r²SCAN run on wurtzite GaN in P63mc, Cd on Ga's site next to a vacancy of Ga, net spin 3 μB at charge -1 and 2 μB at charge -2 (remark: the spin is unsure; the pair isn't bound at some charges; such barriers missed their lab check, and real ones can be far lower) finished: Marcus-theory energy barrier to hole capture, initial charge -2 = 0.57 eV